DFT results

RuFe2ZnC (space group P4/mmm), +3.6% [001] uniaxial strain
functional: PBEsol+SOC
DOS within ~0.2 eV of EF: 0.693 states/eV per atom
maximum spin magnetic moment on a single atom: 1.880 μB
maximum magnitude of the site-projected orbital moment: 0.059 μB

C10H14N4O3 (space group P-1)
functional: HSE06+D3(BJ)
calculated E_gap: 3.57 eV

Y2FeAu (space group P4/mmm)
functional: r2SCAN
remark: doubtful
DOS within ~0.2 eV of EF: 0.888 states/eV per atom
mean Fermi velocity ⟨vF⟩: 3.787 10⁵ m/s
maximum spin magnetic moment on a single atom: 2.671 μB
μ_orb of the most magnetic element: 0.034 μB

palmierite-type strontium orthovanadate, ε_biax = +2% in the (10-10) plane
functional: DD-PBE0
calculated smallest direct gap: 6.423 eV
experiment: unstrained Sr3V2O8 (rhombohedral, R-3m): optical gap = 3.85 eV (fundamental absorption boundary, optical absorption)

PdAl2 (space group Fm-3m)
functional: HSE12s
atomic volume: 17.1 A^3/atom

Cs2KMoBrCl5 (space group I4mm)
functional: HSE06
net magnetization: 0.30 μB per atom

HfZr3Ni2Ge2Si2 (space group Cm), -3% biaxial strain in the (010) plane
functional: PBEsol
atomic volume: 15.5 A^3/atom

Ag5Al6 (space group Immm)
functional: r2SCAN
DOS within ~0.4 eV of EF: 0.295 states/eV per atom